Calculated properties

According to DFT-r2SCAN, a beryllium interstitial in Al7Ta6 (R-3m, No. 166) has a binding energy of a single interstitial Be atom of -2.70 eV, a volume occupied by a single inserted Be atom of 13.2 Å³ and a ΔM_tot of the cell on adding one Be atom of 0.00 μB.
At the DFT-r2SCAN level, a beryllium interstitial in MnNi4 (I4/m, No. 87) shows a binding energy of a single interstitial Be atom of -1.53 eV, a volume occupied by a single inserted Be atom of 10.7 Å³ and a ΔM_tot of the cell on adding one Be atom of -1.06 μB.
At the DFT-r2SCAN level, a beryllium interstitial in Ru2Sc3Zn (P4/mmm, No. 123) shows a binding energy of a single interstitial Be atom of -1.57 eV, a volume occupied by a single inserted Be atom of 13.8 Å³ and a ΔM_tot of the cell on adding one Be atom of 0.00 μB.
At the DFT-r2SCAN level, interstitial Be in Cd5ZnO6 (C2/m) (remark: may include the filling of a band) shows a binding energy of a single interstitial Be atom of 1.09 eV.
According to DFT-r2SCAN, a beryllium interstitial in Pt6TaY (P4/mmm, No. 123) has a binding energy of a single interstitial Be atom of -0.98 eV, a volume occupied by a single inserted Be atom of 11.5 Å³ and a ΔM_tot of the cell on adding one Be atom of 0.00 μB.
At the DFT-r2SCAN level, interstitial Be in AlRuO4 (P21/c) (remark: may include the filling of a band) shows a binding energy of a single interstitial Be atom of 4.71 eV.
According to DFT-r2SCAN, a beryllium interstitial in Li5Pd5Sr2 (Pmmm, No. 47) (remark: with one Li atom pushed out of its site, with the framework broken) has a binding energy of a single interstitial Be atom of -0.26 eV.
At the DFT-r2SCAN level, a beryllium interstitial in NdPPd (P6_3/mmc, No. 194) (remark: 4f moments left out) shows a binding energy of a single interstitial Be atom of -1.88 eV, a volume occupied by a single inserted Be atom of 11.0 Å³ and a ΔM_tot of the cell on adding one Be atom of 0.00 μB.
At the DFT-r2SCAN level, interstitial Be in Mn3Sn2Ge (P6/mmm) shows a binding energy of a single interstitial Be atom of -1.20 eV, a volume occupied by a single inserted Be atom of 6.9 Å³ and a ΔM_tot of the cell on adding one Be atom of 1.58 μB.
According to DFT-r2SCAN, a beryllium interstitial in Ge3SiTi2 (C222_1, No. 20) has a binding energy of a single interstitial Be atom of -1.20 eV, a volume occupied by a single inserted Be atom of 10.8 Å³ and a ΔM_tot of the cell on adding one Be atom of 0.00 μB.
According to DFT-r2SCAN, a beryllium interstitial in Ta6V7 (R-3m, No. 166) has a binding energy of a single interstitial Be atom of -1.97 eV, a volume occupied by a single inserted Be atom of 11.2 Å³ and a ΔM_tot of the cell on adding one Be atom of 0.00 μB.
According to DFT-r2SCAN, interstitial Be in Ti4N5 (I4/m) has a binding energy of a single interstitial Be atom of 2.04 eV, a volume occupied by a single inserted Be atom of -0.6 Å³ and a ΔM_tot of the cell on adding one Be atom of 0.00 μB.